Calculated properties

At the transition-state theory on HSE06-D3(BJ)//r2SCAN+rVV10 with a ωB97M-V cluster correction level, the etch step (*CH2)2(*O)SiF + H2O(g) → (*CH2)2SiF(OH) + *OH (H2O breaking the Si-O back bond; CH2 in place of two of the site's O neighbours) on (101) surface of α-cristobalite SiO2 with a single-silanol density of 4.9 nm⁻² (in-plane cell area of 1.63 nm²) (remark: r2SCAN+rVV10 missed its lab check on barriers) shows a log10 of the reaction rate per free site in s⁻¹ from the gas phase at 1 Torr and 25 °C of -20.1, a log10 of the reaction rate per free site in s⁻¹ from the gas phase at 1 Torr and 250 °C of -10.8, a log10 of the reaction rate per free site in s⁻¹ from the gas phase at 1 Torr and 600 °C of -5.8, a log10(k/s⁻¹) for barrier crossing from the adsorbed state at 25 °C of -19.7, a log10(k/s⁻¹) for barrier crossing from the adsorbed state at 250 °C of -6.3 and a log10(k/s⁻¹) for barrier crossing from the adsorbed state at 600 °C of 0.8.